DFT results

Be3B14 in R3m was studied in r2SCANh, where its magnetization M equals 0.00 μB per atom.
rhombohedral RbAgTa₂O₆ in R3 was studied in r2SCAN meta-GGA, where its magnetization M equals 0.00 μB per atom.
Within HSE06 hybrid DFT, RbGd3O4F2 in P21/m is found to have a magnetization M of 0.00 μB per atom.
FeNiSi2 in R3 was studied in DFT (PBE), where its magnetization M equals 0.00 μB per atom.
Within r2SCAN meta-GGA, orthorhombic Mn₂BeB₂ in Immm is found to have a magnetization M of 0.76 μB per atom.
Within r2SCAN+rVV10, trigonal SrAlSiH in P3m1 is found to have a magnetization M of 0.00 μB per atom.
Within r2SCAN meta-GGA, SrBeGe2S6 in P1 is found to have a magnetization M of 0.00 μB per atom.
Within r2SCAN meta-GGA, tetragonal NaAgS in P4₂22 is found to have a magnetization M of 0.00 μB per atom.
orthorhombic Li₂HfS₃ in Immm was studied in rev-vdW-DF2, where its magnetization M equals 0.00 μB per atom.
tetragonal calcium sulfate in I4₁/a was studied in HSE06 hybrid DFT, where its magnetization M equals 0.00 μB per atom.
Within r2SCAN meta-GGA, orthorhombic Cs₃Ta₂Te₆ in C222 is found to have a magnetization M of 0.00 μB per atom.
TlZrF6 in Fm-3m was studied in r2SCAN meta-GGA, where its magnetization M equals 0.00 μB per atom.
Within r2SCAN+rVV10, Ruddlesden–Popper Rb₂La₂Ti₃O₁₀ is found to have a magnetization M of 0.00 μB per atom.
orthorhombic SbNS₂Cl₆ in Immm was studied in rev-vdW-DF2, where its magnetization M equals 0.00 μB per atom.
orthorhombic Zr₃Co₄Sn₃ in Imm2 was studied in r2SCAN+rVV10, where its magnetization M equals 0.00 μB per atom.
Within r2SCAN meta-GGA, tetragonal Zn₂GeS₄ in I4̄ is found to have a magnetization M of 0.00 μB per atom.
Zr2Mn2InAl in Cmcm was studied in r2SCAN meta-GGA, where its magnetization M equals 0.00 μB per atom.
Within r2SCAN meta-GGA, cubic TlPdF₃ in Fd3̄m is found to have a magnetization M of 0.00 μB per atom.
tetragonal LiYO₂ in I4₁/amd was studied in r2SCAN+U, where its magnetization M equals 0.00 μB per atom.
orthorhombic MgMnCu₂P₂ in Pmn2₁ was studied in r2SCAN meta-GGA, where its magnetization M equals 0.00 μB per atom.
triclinic K₂MgB₇P₉ in P1 was studied in r2SCAN+rVV10, where its magnetization M equals 0.00 μB per atom.
Rb3CuAu2Bi2 in C2/m was studied in r2SCAN+rVV10, where its magnetization M equals 0.00 μB per atom.
rhombohedral Li₅CdGeBi in R3m was studied in DFT (PBE), where its magnetization M equals 0.00 μB per atom.
cubic RbHgNiF₆ in F4̄3m was studied in r2SCAN+U, where its magnetization M equals 0.11 μB per atom.
Within r2SCAN meta-GGA, YPb in Pnma is found to have a magnetization M of 0.00 μB per atom.
Within r2SCAN+U, monoclinic Li₄CoFe₃O₈ in C2/m is found to have a magnetization M of 1.19 μB per atom.
hexagonal Sc₂Ni₃As in P6₃/mmc was studied in r2SCAN meta-GGA, where its magnetization M equals 0.00 μB per atom.
hexagonal RbNaSe in P6₃/mmc was studied in r2SCAN+rVV10, where its magnetization M equals 0.00 μB per atom.
rhombohedral promethium(III) oxide in R3̄c was studied in r2SCAN meta-GGA (remark: 4f moments left out), where its magnetization M equals 0.00 μB per atom.
Within DFT (PBE), MnV2N3 in R-3m is found to have a magnetization M of 0.28 μB per atom.
O3-NaScO₂ in R3̄m was studied in HSE06 hybrid DFT, where its magnetization M equals 0.00 μB per atom.
Ra3SiO5 in I4/mcm was studied in r2SCAN meta-GGA, where its magnetization M equals 0.00 μB per atom.